Zr6AlSb2 in P-62m; r²SCAN; C$_{abs}$/V of a small sphere in water (400–700 nm) 15 μm²/μm³; C$_{abs}$/V of a small sphere in water (700–1350 nm) 3.8 μm²/μm³
La$_{4}$IrGe$_{2}$ in C2/m, #12; r²SCAN; germanium 4s occupation number per atom 1.4; occupied Ge 4s band center relative to the Fermi level -8.04 eV; germanium 4p occupation number per atom 2.9; occupied Ge 4p band center relative to the Fermi level -1.91 eV
β-Ti$_{2}$Se; r²SCAN; Ti-3d N(E$_{F}$) per eV per Ti atom 0.97; Se-4p N(E$_{F}$) per eV per Se atom 0.044
YNiBi in P6$_{3}$mc, #186; r²SCAN; average QTAIM atomic volume of Y 16.1 Å3; average QTAIM atomic volume of Ni 18.1 Å3; average QTAIM atomic volume of Bi 31.2 Å3